the reaction ZrCpCl3* → Zr(cyclo[CCHCHCHCH])Cl3* + H* on Si-terminated ZrSi2(021) (axes c < a < b) was studied in RPBE//rev-vdW-DF2 (remark: the barrier may be too low, as DFT didn't follow the whole path; the reactant is unbound in this method, so this means little), where its activation barrier from the adsorbed reactant equals 1.33 eV.
An ordered monolayer of the carboxylic acid C5H10O2 (R-COOH → RCOO* + ½ H2, R = butyl) on bare RuAl(110) was studied in optB88-vdW on rev-vdW-DF2 geometries (remark: this kind of calculation missed its lab check; r2SCAN+rVV10's magnetism here may be an artefact), where its packing density with the lowest energy per molecule (out of 3.19, 3.99 and 5.32) equals 3.19 molecules/nm².
Within r2SCAN + T-matrix and Boltzmann transport, interstitial Au (Au(i)) in zinc-blende Ge0.5Si0.5 (ordered host, defect in charge state +1, excluding free-carrier scattering) (remark: this method missed its lab check on dopants that give free carriers; may not be converged in the phonon mesh; the real, disordered material conducts heat much less well; rough, as an atom is too loosely held to be harmonic) is found to have a lattice thermal conductivity at 300 K (1e17 defects/cm³) of 125 W/(m K), a lattice thermal conductivity at 300 K (1e18 defects/cm³) of 109 W/(m K), a lattice thermal conductivity at 300 K (1e19 defects/cm³) of 70.6 W/(m K) and a lattice thermal conductivity at 300 K (1e20 defects/cm³) of 27.3 W/(m K).
The reaction H* + H* → H2(g) (recombinative desorption) at two top atoms that face each other across a trough (In-H and Sb-H) on otherwise clean InSb(110) (1.80 nm² cell) was studied in r2SCAN+rVV10, where its Bader charge of the reacting In atom at the transition state equals 0.61 e and its Bader charge of the reacting Sb atom at the transition state equals -0.27 e.
Within r2SCAN+rVV10, C2H6 adsorbed on fluorinated rutile SnO2(110), with 4.7 terminal F and 4.7 bridging F per nm² (coverage 0.78 per nm², intact) is found to have a shortest nonbonded distance from adsorbate H to surface Sn of 3.35 Å, a largest change in C-H bond length on adsorption of 0.003 Å and a largest change in C-C bond length on adsorption of 0.000 Å.
Within PBEsol ΔSCF on HSE06 geometries, an Al atom (bonded to 1 O at 1.81 Å and 3 N at 1.90 to 1.93 Å; bonded to the added O; 1.3 Å into the Al0.25Ga0.75N from the interface at the N face (000-1) of Al0.25Ga0.75N) at an N dangling bond (backed by two Al and one Ga) with O in place of the N (charge 0; 1.0 Å into the Al0.25Ga0.75N from the interface at the N face (000-1) of Al0.25Ga0.75N) in a stack of SiO2 on the polar faces of Al0.25Ga0.75N (remark: atoms' shifts narrowly missed their lab check; one small model of the interface; the frozen core made Al's shifts 12% off in test molecules) is found to have a core-level Al 2p binding-energy shift (relative to the mean line inside the Al0.25Ga0.75N without the defect) of 0.71 eV, an initial-state part of the Al 2p shift (relative to the mean line inside the Al0.25Ga0.75N without the defect) of 0.51 eV and a final-state (screening) part of the Al 2p shift (relative to the mean line inside the Al0.25Ga0.75N without the defect) of 0.20 eV.
Within HSE06 on r2SCAN geometries, an O atom (bonded to 2 In and 1 Ga at 1.83 to 2.18 Å) in In-Ga-O in the amorphous phase (In:Ga at. ratio 1:1) (quenched sample no. 7, free of defects) (remark: such values missed their lab check; a learned potential made the glass) is found to have a quadrupole coupling C_Q of ¹⁷O of 3.13 MHz.
P on Ta's site in amorphous Ta50N32O18 (mean over sites) was studied in r2SCAN (remark: not checked against measurements; a learned potential made the glass; other atoms move most in some hops; some hops differ from the host atom's; only 2 sites gave a value; sites were chosen for an easy hop of the host's atom), where its activation energy of the vacancy hop relative to Ta's own (barrier difference less binding) equals 0.67 eV.
Within RPBE//rev-vdW-DF2, BH3 adsorbed on Ru(0001) precovered with 1.3 hfac per nm² (1.59 nm² cell, hfac: hexafluoroacetylacetonate) (remark: the same calculation in rev-vdW-DF2 missed its lab check on clean surfaces) is found to have an adsorption energy (negative if bound) of -2.40 eV.
Within ωB97M-V//ωB97X-D3(BJ), the gas-phase addition RuO4 + SiCl(CH3)3 → RuO3(Si(CH3)3(O))Cl is found to have a Eckart tunneling factor at the highest transition state (100 °C) of 1, a Eckart tunneling factor at the highest transition state (200 °C) of 1, a Eckart tunneling factor at the highest transition state (300 °C) of 1 and a Eckart tunneling factor at the highest transition state (400 °C) of 1.
The etch step (*O)SiF3 + HCl(g) + NH3(g) → *OH + NH3(g) + SiClF3(g) (HCl breaking the last Si-O back bond, with NH3 as the proton's relay; once the site has reacted with 2 HF) on SiO2(101) surface in the α-cristobalite phase with a silanol number of 4.9 OH/nm² (single silanols) (periodic slab with a lateral area of 1.63 nm²) was studied in r2SCAN+rVV10 (remark: this method missed its lab check on barriers; a higher saddle may lie on the way; a proton is already shared or passed in the adsorbed state; the saddle covers only a later part of the step), where its activation barrier (from the adsorbed state) equals 1.56 eV.
the reaction MoH2(EtCp)2* → MoH(EtCp)2* + H* on Mo(110) precovered with 9.1 NH per nm² (simulation cell of 1.75 nm² in the surface plane) was studied in harmonic transition-state theory on RPBE//rev-vdW-DF2 (remark: the layer rearranges into a higher form than its reference, and a lower one may exist; an adsorbate's ring lies on the surface, and has nearly left its metal; the layer has a lower arrangement that the search missed; the barrier may be far too high, as the path may not begin at the reactant's lowest pose; may be too fast, as any rise to the separated fragments isn't counted; the reactant is unbound in this method, so this means little), where its log10 of the forward rate constant in s⁻¹ (200 °C) equals 11.4, its log10 of the forward rate constant in s⁻¹ (300 °C) equals 11.7 and its log10 of the forward rate constant in s⁻¹ (400 °C) equals 11.9.